Simulation summary

r2SCAN ΔSCF run on amorphous oxide of In and Ga in the atomic ratio 2:1, O atom (neighbours Ga at 1.93 Å (which has 5 O), In at 2.13 Å (5 O), In at 2.14 Å (5 O); 2.8 Å from the defect) at an O vacancy (charge 0; the missing O was bonded to 2 In and 1 Ga; nearest metals Ga at 1.7 Å, In at 1.9 Å, In at 2.4 Å, In at 3.0 Å and Ga at 3.1 Å) (remark: not checked against measurements; a learned potential made the glass) finished: XPS chemical shift ΔEb of the O 1s level relative to its mean in the defect-free film = -0.27 eV
HSE06 ΔSCF run on bilayer of a-Al₂O₃ on top of a-In₃GaZn₂O₈, O atom (bonded to 2 Zn at 1.92 to 2.20 Å and 2 In at 2.19 Å; 2.5 Å from the defect's centre; 3.2 Å into the amorphous In3GaZn2O8 from the interface) at an O vacancy (charge +2; 5.2 Å into the amorphous In3GaZn2O8 from the interface) in a stack (remark: atoms' shifts narrowly missed their lab check; one small model of the interface; includes a wider rearrangement of the stack) finished: O 1s chemical shift from the average binding energy in the bulk-like region of the amorphous In₃GaZn₂O₈ in the absence of the defect = 0.51 eV
r2SCAN ΔSCF run on β-gallium(III) oxide, Be_Ga-Hf_Ga complex, charge 0, on the Ga site with 6 O at 1.94 to 2.08 Å and the Ga site with 4 O at 1.84 to 1.87 Å, atom: O with 1 Be at 1.73 Å, 1 Ga at 1.97 Å and 1 Hf at 1.97 Å, 1.7 Å from the defect (remark: such values missed their lab check) finished: oxygen 1s core-electron binding energy minus its value at the same site in the defect-free lattice = -0.27 eV, ΔEB(O 1s) relative to the perfect-crystal O site average = -0.49 eV, initial-state O 1s binding-energy shift with respect to the corresponding site in the pristine crystal = -0.29 eV, ΔEB(O 1s) due to final-state effects (vs. the same site in the pristine host) = 0.02 eV
HSE06 ΔSCF run on bilayer of a-Al₂O₃ on top of a-InGaZn₄O₇, O atom (bonded to 1 Ga at 1.89 Å and 3 Zn at 1.91 to 2.08 Å; 2.9 Å from the defect's centre; 3.8 Å into the amorphous InGaZn4O7 from the interface) at an O vacancy (charge 0; 1.0 Å into the amorphous InGaZn4O7 from the interface) in a stack (remark: atoms' shifts narrowly missed their lab check; one small model of the interface; includes a wider rearrangement of the stack; atoms move off their sites) finished: XPS binding-energy shift of O 1s from the same atom's defect-free value = -0.04 eV
r2SCAN ΔSCF run on hexagonal lanthana, Hf_La-V_La complex, charge -2, on the O site with 4 La at 2.37 to 2.45 Å, atom: O with 3 La at 2.29 to 2.32 Å, 2.5 Å from the defect (remark: such values missed their lab check) finished: oxygen 1s core-electron binding energy minus its value at the same site in the defect-free lattice = -0.57 eV, ΔEB(O 1s) relative to the perfect-crystal O site average = -0.44 eV, initial-state O 1s binding-energy shift with respect to the corresponding site in the pristine crystal = -0.54 eV, ΔEB(O 1s) due to final-state effects (vs. the same site in the pristine host) = -0.03 eV
r2SCAN ΔSCF run on MgO in Fm-3m, Sc on Mg's site next to a vacancy of Mg, charge -1, atom: O with 5 Mg at 1.98 to 2.05 Å, 2.2 Å from the defect (remark: such values missed their lab check) finished: O 1s core-electron binding energy shift (ΔCEBE) relative to the pristine lattice = -1.15 eV, O 1s BE shift due to initial-state effects, relative to the perfect lattice = -1.23 eV, ΔEB(O 1s) due to final-state effects (vs. the pristine host) = 0.08 eV
r2SCAN ΔSCF on r2SCAN+rVV10 geometries run on bare Cu(111), O atom (bonded to C and Si) of intact adsorbed SiMe(OMe)3, coverage 1.14 per nm² (remark: not checked against measurements; the hole is probably overscreened in this small cell; a charge-transfer final state, so the main line may lie higher) finished: core-level O 1s binding-energy shift (relative to O bonded to C and Si in gaseous SiMe(OMe)3, after adding the adsorbate-free surface's work function) = 0.31 eV, final-state (screening) part of the O 1s shift (relative to O bonded to C and Si in gaseous SiMe(OMe)3, after adding the adsorbate-free surface's work function) = -1.41 eV
HSE06 ΔSCF run on SiO₂-on-silicon system with (110) substrate orientation, O atom (bonded to 2 Si at 1.61 to 1.65 Å with an angle of 152°; 3.4 Å from the defect's centre; 0.4 Å into the amorphous SiO2 from the interface) at interstitial O (charge 0; 0.7 Å into the Si from the interface) in a stack (remark: atoms' shifts narrowly missed their lab check; one small model of the interface) finished: O 1s chemical shift from the average binding energy in the bulk-like region of the amorphous SiO₂ in the absence of the defect = -0.92 eV
r2SCAN ΔSCF run on amorphous oxide of In and Ga in the atomic ratio 1:5, O atom (neighbours Ga at 1.88 Å (which has 3 O), Ga at 1.91 Å (5 O), In at 2.03 Å (6 O); 3.67 Å from the defect) at an O vacancy holding one H (charge -1; as H on metal; the missing O was bonded to 3 Ga; nearest metals Ga at 1.4 Å, Ga at 1.9 Å, Ga at 2.0 Å, Ga at 3.2 Å and Ga at 3.5 Å) (remark: not checked against measurements; a learned potential made the glass; metals trap two of the electrons, and in HSE06 such forms are almost never as stable as charge +1; without the cell's charged background, about 0.2 eV higher per unit of positive charge) finished: XPS chemical shift ΔEb of the O 1s level relative to its mean in the defect-free film = -0.50 eV